Simulation summary

According to rev-vdW-DF2 in Quantum ESPRESSO on VASP's geometries, a bilayer of boron phosphide on MoSSe (Se-Mo-S from the bottom) midway between AbA Bc and AbA Ca stacking (bottom-up stacking notation, uppercase anions, strained into a commensurate 1×1 cell) (remark: not checked against measurements; sensitive to the choice of valence shells) has an energy vs. the AbA Bc stacking of 25.92 meV per unit cell.